DFT results

Compound; Symmetry; Functional; Heat of formation [eV per atom]
LaZrNi4Ga2; P-6m2; r2SCAN; -0.51